Computed values

compound & space group & theory & hole mass (harmonic mean over directions) [m_e] \\
\hline
LuScH2ClI3 & P3m1 & LDA & 1.505 \\